First-principles data

With PBE0-D3(BJ)//ωB97X-D3(BJ), we obtain for the ionizing collision of an electron with a free MoOBr₄ molecule producing MoBr₄ + O⁺ + 2e (remark: not checked against measurements) a thermochemical threshold at 0 K of 18.20 eV.

With r2SCAN+rVV10 + harmonic transition-state theory on rescaled rev-vdW-DF2 geometries and vibrations, we obtain for O in-diffusion at Si-terminated tetragonal MoSi₂(112) (1.2 O atoms/nm², from its most stable site up to 2.15 Å deep to that 2.15 to 4.3 Å deep) (remark: not checked against measurements) a log₁₀(k/s⁻¹) at 200 °C of 0.0, a log₁₀(k/s⁻¹) at 300 °C of 2.2 and a log₁₀(k/s⁻¹) at 400 °C of 3.8.

With r2SCAN ΔSCF on HSE06 geometries, we obtain for a Si atom (bonded to 1 O at 1.66 Å and 3 Si at 2.37 to 2.61 Å; 1.4 Å from the defect's centre; 0.9 Å into the Si from the interface) at an O vacancy (charge 0; 0.4 Å into the Si from the interface) in a stack of SiO2 on Si(001) (model 3) (remark: atoms' shifts narrowly missed their lab check; one small model of the interface; the frozen core made Si's shifts 12% too large in test molecules) a ΔEB(Si 2p) referenced to the mean EB inside the Si without the defect of 1.17 eV.

Calculations on a free-standing (100) film of 6 cation layers cut from rutile (P42/mnm) SnO2 (2×1 cell, with 2 HF taken up on each face per 30 Å² cell) with r2SCAN+rVV10 (remark: not checked against measurements; sensitive to the arrangement of H; the k-mesh can miss a band edge) yield an Eea relative to the bulk conduction-band edge (mean of both sides) of 6.66 eV.

Calculations on the reaction CH2N* → CH2* + N* on Si-terminated CoSi2(111) with harmonic transition-state theory on rev-vdW-DF2 (remark: this method missed its lab check on barriers) yield a log10 kf(200 °C) in s⁻¹ of -6.6, a log10 kf(300 °C) in s⁻¹ of -3.3 and a log10 kf(400 °C) in s⁻¹ of -0.9.

Calculations on the gas-phase dissociative ionization e⁻ + AlFBr2 → AlBr2 + F⁺ + 2 e⁻ with PBE0-D3(BJ)//ωB97X-D3(BJ) (remark: not checked against measurements) yield a thermochemical threshold at 0 K of 23.68 eV.

Calculations on an ordered monolayer of the alkyne C6H10 (R-C≡CH → RCC* + ½ H2, R = butyl) on (100) face of bare copper with BEEF-vdW on rev-vdW-DF2 geometries (remark: this kind of calculation missed its lab check) yield a molecular areal density of lowest energy per molecule (candidates 3.94, 4.51 and 5.26) of 4.51 molecules/nm².

With r2SCAN, we obtain for R3m InGaZnO₄ with Hf substituted for 6.25% of the Zn atoms (7.7×10²⁰ cm⁻³) (crystal with Ga and Zn in separate layers, periodic array of neutral dopants, at the undoped r2SCAN lattice, no spin-orbit coupling) (remark: not checked against measurements) a height of the Fermi level above the conduction band bottom for rigid-band doping of the pure crystal to the same free-electron density of 1.415 eV and a g(EF) of the undoped host in the rigid-band model at equal electron concentration of 2.2e+21 per eV per cm³.

Calculations on H2 adsorbed on Cu2O(100) with 5.6 bridging OH per nm² (a model of copper's native oxide), carrying the product of O-H* + RuO4 → O-RuO3(OH)* (1.43 nm² cell, gas at 10 Pa) with transition-state theory on rev-vdW-DF2//r2SCAN+rVV10 (remark: not checked against measurements; the precursor's own reaction is doubtful) yield a log10 θ_mol,eq (fractional, non-reactive) at 250 °C of -7.9.

Calculations on the L10 TiAl(101) / 4 atomic planes of hcp Ru(0001) / L10 TiAl(101) junction (listed from the bottom up, matched at 2:4:2 surface cells, strained by up to 2.7%, close-packed rows parallel, the two leads aligned) with r2SCAN + Landauer transport (remark: this method missed its lab check on sharp joins of pure metals; an idealized interface; may not be converged; its magnetic state is unsure) yield an AR_↑ of 3.44 fΩ m² and a RA of the spin-down channel alone of 3.71 fΩ m².

With scalar-relativistic r2SCAN, we obtain for the Li + Lu system (two neutral atoms in free space) (lowest electronic state found, positive if the Lu end is positive) a dipole moment function μ(R) at R = 0.4 Å of 0.56 D, a dipole moment function μ(R) at R = 0.45 Å of 0.80 D, a dipole moment function μ(R) at R = 0.5 Å of 1.05 D, a dipole moment function μ(R) at R = 0.6 Å of 1.61 D, a dipole moment function μ(R) at R = 0.7 Å of 2.09 D and a dipole moment function μ(R) at R = 0.8 Å of 2.34 D.

With transition-state theory on optB88-vdW//r2SCAN+rVV10, we obtain for the reaction BCl3 → BCl2* + Cl* (opening one of the surface's Si-Si bonds) on Si(100)-(2×1), with one H on each dimer atom (1.18 nm² cell, gas at 10 Pa) (remark: r2SCAN+rVV10 missed its lab check on sticking probabilities; with estimated vibrations) a log10(k/s⁻¹) from the adsorbed state at 250 °C of -5.4.